With DFT-r2SCAN, we obtain for Mn2Co4PdPtNi8 (#121) a calculated band gap of 0.00 eV.
With DFT-HSE06, we obtain for Mg2CaZnO4 (Pmm2) a calculated band gap of 4.17 eV.
With GLLB-SC, we obtain for BaCaMg2P2H2 (#74) a calculated band gap of 3.08 eV.
With HSE03, we obtain for AgZnGa (#156) a calculated band gap of 0.00 eV.
With DFT-HSE06, we obtain for Cu4InSn2Bi (#25) a calculated band gap of 0.00 eV.
Calculations on a (100)-oriented surface of MgHg4STe4 (#119) (9.1 Å film) with r2SCAN+D3(BJ)-ATM yield a calculated band gap of 0.90 eV.
With DFT-r2SCAN, we obtain for a (110)-oriented surface of TiTaIr2 (#123) (8.2 Å film) a calculated band gap of 0.00 eV.
Calculations on Ba3SnTe4 (Pmm2) with DFT-HSE06 yield a calculated band gap of 1.50 eV.
With DFT (LDA), we obtain for Cd2HgSTe2 (I-4m2) a calculated band gap of 0.00 eV.
With DFT-HSE06, we obtain for a (100)-oriented surface of CaCuPtGe2 (#119) (6.3 Å film) a calculated band gap of 0.00 eV.
Calculations on a (010)-oriented surface of IrRhAl4 (#12) (7.1 Å film) with r2SCAN+SOC yield a calculated band gap of 0.00 eV.
Calculations on a sheet of WMoSeTe3 (Pmn21) (2 layers) with MVS yield a calculated band gap of 0.96 eV.